DFT results

According to DFT (r2SCAN), Ti4SiC2 [Cmcm] has a shortest Ti–C bond length of 2.11 angstrom and a shortest Ti–Si bond length of 2.52 angstrom.